Calculated properties

HSE06 ΔSCF on r²SCAN+rVV10 geometries predicts that a Zn atom (in C2H5Zn; bonded to C, and to 2 O of the surface) of the adsorbed product of the step O-H* + ZnEt2 → O-ZnEt* + C2H6 on amorphous Al2O3 with 7.2 OH groups/nm² (adsorbate coverage of 0.90 per nm²) (remark: not checked against measurements; one small patch, and a learned potential made the glass; the surface is metastable, as it has a lower form; the product may have lower forms) has a Zn 2p3/2 core-level shift vs. Zn bonded to 2 C in gas-phase diethylzinc of -0.65 eV. PBEsol ΔSCF on r²SCAN+rVV10 geometries predicts that a surface Zn atom (bonded to 3 O, and to F of the adsorbate; level with the adsorbate-free surface's top heavy atom) beside intact adsorbed MoF6 on bare wurtzite ZnO(10-10) (coverage 0.75 per nm²) (remark: its lab check passed, but had no case like this; at best metastable, as a reacted form is lower; a bond of the surface opens) has a ΔEB(Zn 2p3/2) relative to the substrate line of 0.68 eV.